DFT results

compound	symmetry	system	functional	defect formation enthalpy ΔH_f [eV]
HgCd4TeSe4	I-4	neutral Cd vacancy (V_Cd), in the cadmium-rich limit	r²SCAN+rVV10	2.91
Gd3GaO6	Cmc2_1	neutral O vacancy (V_O), in the oxygen-rich limit	DFT (r2SCAN)	5.01
CuAl5O9	P-3	neutral O vacancy, O-rich	hybrid DFT (HSE06)	1.10
Cu2InAlSe3S	P1	neutral Cu vacancy, Cu-rich	DFT (r2SCAN)	0.34
Ba2FeS4	P2_1/m	neutral S vacancy (V_S), in the sulfur-rich limit	r²SCAN+rVV10	1.17
LiCa3AlAs2S2	R3m	neutral S vacancy (V_S), in the sulfur-rich limit	r²SCAN+rVV10	5.41
Mg2PdTe2	I-42d	neutral Mg vacancy, Mg-rich	r²SCAN+rVV10	1.57
Mn3ScN4	Pm-3m	neutral N vacancy (V_N), in the nitrogen-rich limit	DFT (r2SCAN)	0.68
Rb2Fe2SnSi5O16	P1	neutral O vacancy (V_O), in the oxygen-rich limit	r²SCAN+U	2.47
K2Mn(SO4)F3	Pbcn	neutral O vacancy (V_O), in the oxygen-rich limit	r²SCAN+U	2.98
Ba4Sb2Te	Pbam	neutral Te vacancy (V_Te), in the tellurium-rich limit	r²SCAN+rVV10	4.16
Zn2Ni3O8	C2/m	neutral O vacancy (V_O), in the oxygen-rich limit	r²SCAN+U	1.24
Cu4TaW3O16	P1	neutral O vacancy, O-rich	DFT (r2SCAN)	0.61
TiV2O7	Pa-3	neutral vanadium vacancy (Vac_V), in the vanadium-rich limit	DFT (r2SCAN)	11.35
Y2Ag2In	P4/mbm	neutral In vacancy (V_In), in the indium-rich limit	DFT (r2SCAN)	2.44
CsBa6Zr7O21	R-3	neutral O vacancy (V_O), in the oxygen-rich limit	DFT (r2SCAN)	0.25